Calculated properties

HSE06+SOC run on Ba3 Hf2 S7 [I4/mmm, tetragonal], holes in the valence band finished: Seebeck coefficient at 900 K and a carrier concentration of 1e+18 cm⁻³ = 769 μV/K, Seebeck coefficient at 900 K and a carrier concentration of 1e+19 cm⁻³ = 573 μV/K, Seebeck coefficient at 900 K and a carrier concentration of 1e+20 cm⁻³ = 378 μV/K, Seebeck coefficient at 900 K and a carrier concentration of 1e+21 cm⁻³ = 198 μV/K
r2SCAN+SOC run on Bi6 Mo1 O12 [R-3, rhombohedral], holes in the valence band finished: Seebeck coefficient at 900 K and a carrier concentration of 1e+18 cm⁻³ = 718 μV/K, Seebeck coefficient at 900 K and a carrier concentration of 1e+19 cm⁻³ = 519 μV/K, Seebeck coefficient at 900 K and a carrier concentration of 1e+20 cm⁻³ = 324 μV/K, Seebeck coefficient at 900 K and a carrier concentration of 1e+21 cm⁻³ = 141 μV/K
HSE06+SOC run on Ca3SiO5 [P63mc], holes finished: Seebeck coefficient at 900 K and a carrier concentration of 1e+18 cm⁻³ = 747 μV/K, Seebeck coefficient at 900 K and a carrier concentration of 1e+19 cm⁻³ = 548 μV/K, Seebeck coefficient at 900 K and a carrier concentration of 1e+20 cm⁻³ = 349 μV/K, Seebeck coefficient at 900 K and a carrier concentration of 1e+21 cm⁻³ = 140 μV/K
r2SCAN+SOC run on Cl4 Nb1 [C2/m, monoclinic], holes in the valence band (remark: The undoped crystal's own electrons and holes change the coefficient by 10 μV/K or more up to 10¹⁹ per cm³ at 900 K, and the second set's often at heavier doping and lower temperature too. Those values, of which some even have their sign reversed, hang on the gap, and on giving electrons and holes the same relaxation time. r2SCAN usually makes a gap too narrow. HSE06 gives these bands a gap of 2.02 eV; The holes are so heavy that they may hop rather than move in bands, which the calculation assumes) finished: Seebeck coefficient at 900 K and a carrier concentration of 1e+18 cm⁻³ = -654 μV/K, Seebeck coefficient at 900 K and a carrier concentration of 1e+19 cm⁻³ = 337 μV/K, Seebeck coefficient at 900 K and a carrier concentration of 1e+20 cm⁻³ = 379 μV/K, Seebeck coefficient at 900 K and a carrier concentration of 1e+21 cm⁻³ = 174 μV/K
r2SCAN+SOC run on O4 Pd3 Sr1 [Pm-3n, cubic], conduction electrons (remark: The undoped crystal's own electrons and holes change the coefficient by 10 μV/K or more up to 10²⁰ per cm³ at 300 K, up to 10²¹ at 600 K and up to 10²¹ at 900 K, and the second set's often at heavier doping and lower temperature too. Those values, of which some even have their sign reversed, hang on the overlap, and on giving electrons and holes the same relaxation time. r2SCAN can close a real gap) finished: Seebeck coefficient at 900 K and a carrier concentration of 1e+18 cm⁻³ = 23 μV/K, Seebeck coefficient at 900 K and a carrier concentration of 1e+19 cm⁻³ = 23 μV/K, Seebeck coefficient at 900 K and a carrier concentration of 1e+20 cm⁻³ = 15 μV/K, Seebeck coefficient at 900 K and a carrier concentration of 1e+21 cm⁻³ = -41 μV/K
HSE06+SOC run on As2 Ba1 Ca2 [P-3m1, trigonal], holes in the valence band finished: Seebeck coefficient at 900 K and a carrier concentration of 1e+18 cm⁻³ = 804 μV/K, Seebeck coefficient at 900 K and a carrier concentration of 1e+19 cm⁻³ = 606 μV/K, Seebeck coefficient at 900 K and a carrier concentration of 1e+20 cm⁻³ = 409 μV/K, Seebeck coefficient at 900 K and a carrier concentration of 1e+21 cm⁻³ = 222 μV/K
HSE06+SOC run on half-Heusler LiZnAs [F-43m], electrons finished: Seebeck coefficient at 900 K and a carrier concentration of 1e+18 cm⁻³ = -581 μV/K, Seebeck coefficient at 900 K and a carrier concentration of 1e+19 cm⁻³ = -385 μV/K, Seebeck coefficient at 900 K and a carrier concentration of 1e+20 cm⁻³ = -201 μV/K, Seebeck coefficient at 900 K and a carrier concentration of 1e+21 cm⁻³ = -76 μV/K
HSE06+SOC run on Mo1 N2 Zn1 [P63mc, hexagonal], conduction electrons finished: Seebeck coefficient at 900 K and a carrier concentration of 1e+18 cm⁻³ = -171 μV/K, Seebeck coefficient at 900 K and a carrier concentration of 1e+19 cm⁻³ = -405 μV/K, Seebeck coefficient at 900 K and a carrier concentration of 1e+20 cm⁻³ = -299 μV/K, Seebeck coefficient at 900 K and a carrier concentration of 1e+21 cm⁻³ = -131 μV/K
HSE06+SOC run on Cs1 H6 Li2 N3 [Cmcm, orthorhombic], conduction electrons finished: Seebeck coefficient at 900 K and a carrier concentration of 1e+18 cm⁻³ = -543 μV/K, Seebeck coefficient at 900 K and a carrier concentration of 1e+19 cm⁻³ = -346 μV/K, Seebeck coefficient at 900 K and a carrier concentration of 1e+20 cm⁻³ = -163 μV/K
HSE06+SOC run on Ag3HfF7 [Cm], electrons finished: Seebeck coefficient at 900 K and a carrier concentration of 1e+18 cm⁻³ = -584 μV/K, Seebeck coefficient at 900 K and a carrier concentration of 1e+19 cm⁻³ = -387 μV/K, Seebeck coefficient at 900 K and a carrier concentration of 1e+20 cm⁻³ = -198 μV/K, Seebeck coefficient at 900 K and a carrier concentration of 1e+21 cm⁻³ = -61 μV/K
HSE06+SOC run on Mg3 S4 Zn1 [P-43m, cubic], conduction electrons finished: Seebeck coefficient at 900 K and a carrier concentration of 1e+18 cm⁻³ = -464 μV/K, Seebeck coefficient at 900 K and a carrier concentration of 1e+19 cm⁻³ = -270 μV/K, Seebeck coefficient at 900 K and a carrier concentration of 1e+20 cm⁻³ = -109 μV/K
HSE06+SOC run on Ag2HgSnTe2Se2 [C2], electrons finished: Seebeck coefficient at 900 K and a carrier concentration of 1e+18 cm⁻³ = -168 μV/K, Seebeck coefficient at 900 K and a carrier concentration of 1e+19 cm⁻³ = -161 μV/K, Seebeck coefficient at 900 K and a carrier concentration of 1e+20 cm⁻³ = -113 μV/K